Al3As2Sb in Imm2
functional: PBEsol+D3
remark: doubtful: it includes the strain energy of another functional's geometry
formation energy: -0.30 eV/atom

Gd2ScInO in P4/mmm
functional: HSE06 hybrid DFT
remark: not the ground state
formation energy: -1.45 eV/atom

La2SbSe in R-3m
functional: HSE06 hybrid DFT
remark: doubtful: it includes the strain energy of another functional's geometry
formation energy: -1.87 eV/atom

Al5In2As7 in R3m
functional: DFT-LDA
remark: doubtful: it includes the strain energy of another functional's geometry
formation energy: -0.37 eV/atom

TiNbSb in I4/mmm
functional: r2SCAN meta-GGA
formation energy: -0.47 eV/atom

Ta2MoSi in P42/mmc
functional: LAK
remark: doubtful: it includes the strain energy of another functional's geometry
formation energy: -0.30 eV/atom

Ru2HfZr in P4/mmm
functional: r²SCAN+SOC
formation energy: -0.80 eV/atom

Cu4ZnGe2 in P4/mmm
functional: vdW-DF3-opt2
remark: doubtful: it includes the strain energy of another functional's geometry
formation energy: 0.09 eV/atom